Calculated properties

Within r2SCAN+rVV10, the reaction Mg-O-H* + InMe3 → Mg-O-InMe2* + CH4 (next cycle's ligand exchange; following O-H* + MgCp2 → O-Mg(C5H5)* + CpH and then O-Mg(C5H5)* + H2O → O-Mg(OH)* + CpH; the grafted Mg is bonded to two O and one OH of the surface) on α-cristobalite SiO2(101) slab with 4.9 single Si–OH groups per square nanometer of surface (simulation box cross-sectional area: 1.63 nm2) (remark: the reference surface relaxed to a lower form; the starting fragment isn't quite the equation's; charges from the smooth valence density) is found to have a net Bader charge of the reacting O at the TS of -1.33 e, a net Bader charge of the reacting H at the TS of 0.47 e, a net Bader charge of the reacting In at the TS of 1.37 e and a net Bader charge of the reacting C at the TS of -0.29 e.